Calculated properties

- Cs-Sr-Bi compound CsSrBi (P4/nmm, tetragonal), at 3 GPa: SG4 average electron effective mass 0.17 m_0
- C$_2$H$_6$Cl$_5$TaS (Cmc2$_1$, orthorhombic): DFT-LDA (remark: doubtful) average electron effective mass 5.52 m_0
- ordered In$_{0.6}$Sc$_{0.4}$N (C2/m, monoclinic), +2% uniaxial strain along [001]: GGA-PBEsol average electron effective mass 0.18 m_0
- C10H10Cl2CdN6O2 (P-1): r²SCAN+D3(BJ) (remark: doubtful) average electron effective mass 4.51 m_0